[PBEsol] magnesium zinc oxide Mg2ZnO3 in Immm, no. 71, at 4 GPa: lowest zone-centre optic mode frequency (negative when imaginary) = 167.7 cm-1, average lattice thermal conductivity at 300 K = 20.62 W m-1 K-1, isotopically pure lattice thermal conductivity κ_pure at 300 K, averaged over x, y and z = 21.21 W m-1 K-1